HSE06 on r2SCAN geometries run on am-InGaZnO4, O atom (bonded to 1 Ga and 2 Zn; 3.21 Å from the defect) at an O vacancy holding two H (charge +2; as one H on metal and a hydroxyl; the missing O was bonded to 1 In, 1 Ga and 1 Zn; nearest metals Ga at 1.8 Å, In at 2.4 Å, Zn at 2.5 Å, Zn at 3.0 Å and Ga at 3.6 Å) (remark: such values missed their lab check; a learned potential made the glass) finished: ¹⁷O QCC (C_Q) = 4.44 MHz